Cs2SrBe2F8 (R-3m)
functional: r²SCAN0
calculated E_gap: 10.33 eV

TlAsH4 (C2)
functional: WC
calculated E_gap: 0.39 eV

UCdO4 (R-3m), (0001) in-plane biaxial strain of +4.5%, no out-of-plane cell relaxation
functional: DD-RSH-CAM
calculated E_gap: 4.37 eV

Sc2Al (P63/mmc), +1% biaxial strain in the (10-10) plane, other dimensions held
functional: optB88-vdW
calculated E_gap: 0.00 eV